Computed values

- Ba₃ScFe₂O₉ in P3̄m1, neutral barium-site vacancy (site 1 of 2), 30-atom host supercell: DFT (r2SCAN) average nearest-neighbor outward relaxation at the defect site 0.012 Å, largest atomic shift in the host crystal 0.207 Å